DFT results

[LDA] RhAl₃ (space group P-6m2, No. 187): C33 = 243.8 GPa, C44 = 13.93 GPa, Hill-averaged Poisson ratio = 0.371, longitudinal wave velocity of the polycrystalline aggregate = 5.523 km s⁻¹, transverse sound velocity v_t of the polycrystalline aggregate = 2.498 km s⁻¹, Debye temperature from elastic constants = 341.1 K
[PBE+D3(BJ)] GaAlO₃ (space group R3m, No. 160), (0001) in-plane biaxial strain of -1%: C33 = 75.71 GPa, C44 = 38.32 GPa, total energy per atom referenced to zero strain = 1.870 meV/atom, half-trace of the in-plane stress tensor (compression negative) = -3.078 GPa, Hill-averaged Poisson ratio = 0.303, longitudinal wave velocity of the polycrystalline aggregate = 6.079 km s⁻¹
[PBEsol] PtS (space group P42/mmc): C33 = 326.7 GPa, C44 = 28.35 GPa, Hill-averaged Poisson ratio = 0.395, longitudinal wave velocity of the polycrystalline aggregate = 4.340 km s⁻¹, transverse sound velocity v_t of the polycrystalline aggregate = 1.809 km s⁻¹, Debye temperature from elastic constants = 231.2 K
[PBEsol] Zn₂STe (space group R3m, No. 160): C33 = 116.1 GPa, C44 = 23.35 GPa, Hill-averaged Poisson ratio = 0.304, longitudinal wave velocity of the polycrystalline aggregate = 4.351 km s⁻¹, transverse sound velocity v_t of the polycrystalline aggregate = 2.310 km s⁻¹, Debye temperature from elastic constants = 268.6 K